First-principles data

formula & symmetry & case & theory & calculated VBM–CBM gap [eV] \\
\hline
V4SnC2Se & P-6m2 & - & HSE06 & 0.00 \\
AlGe2Sb & I-42d & - & HISS & 1.10 \\
InAl3N3P & Pm & -2.25% biaxial strain in the (001) plane & GGA-PBEsol & 0.00 \\
La2Br4ICl & Amm2 & at 2 GPa & HSE06 & 3.26 \\
CaBiS2Br & C2/m & +3% biaxial strain in the (010) plane & GW (G0W0 from PBE) & 3.10 \\
ordered Cd0.25Hg0.75O & Pm-3m & - & LDA & 0.00 \\
Y3Au2 & Cmmm & - & GGA-PBEsol & 0.00 \\
SrCaRh4Sn4 & Cmmm & - & HSE06 & 0.00 \\
Na2GaAlO4 & I-4 & - & r²SCAN0 & 6.38 \\
GaAl3N2P2 & Pm & +1.5% uniaxial strain along [001] & HSE06 & 1.42 \\
ZrTiCSe & R3m & - & HSE06 & 0.00 \\
HgGaCl4 & P-1 & - & HSE06+D3(BJ) & 3.93 \\
Zr5TaAl3C3 & Cm & - & rev-vdW-DF2 & 0.00 \\
Ni4ZnAl3 & P4/mmm & - & HISS & 0.00 \\
HfTaTiSi6 & P2 & - & HSE06 & 0.00 \\
LiCaBN2 & I-4m2 & - & LDA & 2.34 \\